Crystal; Space group; System; Functional; Remark; Result
Pb4SnSe5; R-3m; (11-20) surface, film 4.4 angstroms in thickness; PBE; -; "mean nearest-neighbour (NN) spacing 2.832 angstrom; slab thickness between the outermost nuclei 1.972 angstrom; smallest interatomic separation 2.762 angstrom"
Ca2FeO3Cl; P4/nmm; 2D sheet, 1 monolayer; r2SCAN+rVV10; -; "average DOS within approximately ±0.2 eV of the Fermi level 0.115 states/eV per atom; spin polarization around the Fermi energy -43.60 %; largest atomic spin magnetic moment 3.889 μ_B"
SrPtIn2; Cmcm; (001) surface, film 8.0 angstroms in thickness; PET-OMat-S (machine-learned potential); -; surface energy γ 0.74 J m⁻²
TaNb3N4; Imm2; (100) surface, film 7.3 angstroms in thickness; LDA; -; average DOS within approximately ±0.2 eV of the Fermi level 0.555 states/eV per atom
SnGeO4; Cmmm; (100) surface, film 9.8 angstroms in thickness; PET-OMAD-S (machine-learned potential); -; surface energy γ 1.21 J m⁻²
monoclinic GaAlO3; -; (100) surface, film 11.8 angstroms in thickness; PBE; -; surface energy γ 0.63 J m⁻²
AuGaTe2; P3m1; (11-20) surface, film 4.4 angstroms in thickness; optB88-vdW; -; CBM depth below vacuum 3.94 eV
SnPtS2Se2; P3m1; Cl at the S position (site 2 of 2), substituted fraction x = 1/8; PBE+D3(BJ); -; "cell length a 3.723 angstrom; length of lattice vector c 11.14 angstrom; doped-site bond distance d_avg, averaged over the 3 nearest neighbours 2.769 angstrom; relative change in volume per atom 1.473 %"
Nb2WMoS8; Pmm2; -; r2SCAN+D3(BJ); -; "cell length a 3.256 angstrom; lattice parameter b 12.17 angstrom; length of lattice vector c 5.651 angstrom"
NiZn; -; (110) slab, about 8 Å thick, with manganese in place of the outermost zinc; PBE; -; "average DOS within approximately ±0.2 eV of the Fermi level 0.582 states/eV per atom; spin polarization around the Fermi energy -19.65 %; largest atomic spin magnetic moment 3.818 μ_B"
InAu2Bi; P-6m2; -; PET-MAD-S 1.6 (machine-learned potential); -; V/N 23.9 Å^3/atom
TiTa2VO8; P2/m; -; PET-OMat-S (machine-learned potential); doubtful: the cell and its end members may not have kept one structure; TiV3O8–TiTa3O8 mixing energy (P2/m endmembers as reference) -150.8 meV atom⁻¹